Simulation summary

We ran AM05 on corundum-type V2O3 (R-3c) and found that its calculated band gap is 0.00 eV. In experiments on V2O3 (phase not stated), the band gap is 0.66 eV (low-temperature insulating phase).
When the Ta₄Nb₄Mo(110) surface (#139) (13.8 Å slab) is calculated with rev-vdW-DF2, the calculated band gap is 0.00 eV.
We ran HSE06 on a (110) film of MnAu8Cu2 (about 8 Å thick (on the ordered crystal's own axes)) and found that its calculated band gap is 0.00 eV.
We ran HSEsol on the Cs₂Po₅(001) surface (#12) (5.3 Å slab) and found that its calculated band gap is 1.08 eV.